Calculated properties

Within TM, TiRuRhZn (space group P4mm) is found to have a calculated band gap of 0.0 eV. In3AlAs4 (space group Fmm2, No. 42) was studied in DD-PBE0, where its calculated band gap equals 0.7 eV. The (010) surface of FrAsH (space group C2/m) (11.5 Å film) was studied in HSEsol, where its calculated band gap equals 0.6 eV. Within HSE12, La4InTe3 (space group I4/mmm, No. 139) is found to have a calculated band gap of 0.0 eV. the TiCrMnAl(110) surface (space group F-43m, No. 216) (film thickness 8.4 Å) was studied in r2SCAN (remark: doubtful), where its calculated band gap equals 0.0 eV. the Fe2IrRh6(001) surface (space group C2/m, No. 12) (film thickness 19.3 Å) was studied in r2SCAN, where its calculated band gap equals 0.0 eV. Within HSE06+D3, ScSeCl (space group Pmmn, No. 59) is found to have a calculated band gap of 2.4 eV. the Y3ZnGa2(10-10) surface (space group P-3m1, No. 164) (film thickness 12.9 Å) was studied in HSE06, where its calculated band gap equals 0.0 eV.